Calculated properties

DFT (PBEsol) run on FePt₂, film with its surfaces parallel to the (10-10) planes, ca. 13 Å thick, outermost iron exchanged for chromium finished: mean distance to the nearest neighbour = 2.592 Å, height between the outermost atoms = 10.92 Å, distance from a replaced site to the nearest atom of the rest of the film = 2.541 Å
DFT (r2SCAN) run on Y₂GeAs (Cmcm, No. 63), (0 0 1) surface plane, d_slab = 7.9 Å finished: mean distance to the nearest neighbour = 2.748 Å, distance between the film's outermost nuclei = 6.290 Å, shortest distance between two atoms = 2.579 Å
DFT (r2SCAN) run on CaBi (P4/mmm), (110) surface, 7.9 Å film finished: mean distance to the nearest neighbour = 3.384 Å, distance between the film's outermost nuclei = 5.351 Å, shortest distance between two atoms = 3.332 Å
DFT (r2SCAN) run on B₅PAs₃Sb (R3m, No. 160), (11-20) surface plane, d_slab = 6.8 Å finished: mean distance to the nearest neighbour = 2.017 Å, distance between the film's outermost nuclei = 6.229 Å, shortest distance between two atoms = 1.901 Å
DFT (r2SCAN) run on Sc₂Pt₅Zn (Pbam, No. 55), (1 0 0) surface plane, d_slab = 8.3 Å finished: mean distance to the nearest neighbour = 2.627 Å, distance between the film's outermost nuclei = 7.609 Å, shortest distance between two atoms = 2.547 Å
DFT (r2SCAN) run on Ba2In2Bi2P (C2/m), (010) surface, 8.6 Å film finished: mean distance to the nearest neighbour = 2.835 Å, distance between the film's outermost nuclei = 7.805 Å, shortest distance between two atoms = 2.505 Å
DFT (PBEsol) run on TaFeB (P-62m, No. 189), (10-10) surface plane, d_slab = 20.5 Å finished: mean distance to the nearest neighbour = 2.232 Å, distance between the film's outermost nuclei = 19.37 Å
DFT (r2SCAN) run on Ir3Cu2 (R-3m), (10-11) surface, 9.2 Å film finished: mean distance to the nearest neighbour = 2.544 Å, distance between the film's outermost nuclei = 8.219 Å, shortest distance between two atoms = 2.497 Å
hybrid DFT (HSE06) run on Tl₂HfSe₃ (P2₁/m, No. 11), (0 1 0) surface plane, d_slab = 5.9 Å finished: mean distance to the nearest neighbour = 2.662 Å, distance between the film's outermost nuclei = 7.286 Å, shortest distance between two atoms = 2.424 Å
DFT (r2SCAN) run on InAu₃Sn (Pmmn, No. 59), (0 0 1) surface plane, d_slab = 9.8 Å finished: mean distance to the nearest neighbour = 2.793 Å, distance between the film's outermost nuclei = 7.338 Å, shortest distance between two atoms = 2.782 Å
hybrid DFT (HSE06) run on Cs2NaFeCl6 double perovskite (Fm-3m), (110) surface, 14.5 Å film finished: mean distance to the nearest neighbour = 2.664 Å, distance between the film's outermost nuclei = 14.32 Å, shortest distance between two atoms = 2.271 Å
DFT (r2SCAN) run on B19 WIr, (0 0 1) surface plane, d_slab = 19.2 Å finished: mean distance to the nearest neighbour = 2.715 Å, distance between the film's outermost nuclei = 17.45 Å, shortest distance between two atoms = 2.690 Å
DFT (PBEsol) run on RhAs₂ (P2₁/c, No. 14), (0 0 1) surface plane, d_slab = 11.2 Å finished: mean distance to the nearest neighbour = 2.393 Å, distance between the film's outermost nuclei = 9.241 Å, shortest distance between two atoms = 2.348 Å
DFT (r2SCAN) run on Fe₅CoNi₄ (P4/m, No. 83), (1 0 1) surface plane, d_slab = 8.9 Å finished: mean distance to the nearest neighbour = 2.408 Å, distance between the film's outermost nuclei = 7.989 Å, shortest distance between two atoms = 2.356 Å
hybrid DFT (HSE06) run on Hg₂Zn₃SeTe₄ (R3m, No. 160), (11-20) surface plane, d_slab = 4.4 Å finished: mean distance to the nearest neighbour = 2.568 Å, distance between the film's outermost nuclei = 2.997 Å, shortest distance between two atoms = 2.411 Å
DFT (r2SCAN) run on BaZn₂Sb₂ (P-3m1, No. 164), (11-20) surface plane, d_slab = 9.1 Å finished: mean distance to the nearest neighbour = 2.813 Å, distance between the film's outermost nuclei = 7.136 Å, shortest distance between two atoms = 2.626 Å